Calculated properties

Q: What does rVV10 give for an isolated sheet of Hf3TiS4Se4 (Pm) (1 layer) (remark: doubtful)?
A: The CBM effective mass is 0.50 m_0.